First-principles data

compound & space group & theory & volume [Å³/atom] \\
\hline
HfAs & Cmcm & r2SCAN & 19.4 \\